First-principles data

Formula; Symmetry; System; Method; Result
LaZn2GaGe; Imm2; (010)-oriented surface, 8.6 Å film; r2SCAN+SOC; work function φ 3.93 eV
ordered In0.75Ga0.25P0.25Sb0.75; R3m; (11-20)-oriented surface, 8.8 Å film; HISS; EA 3.64 eV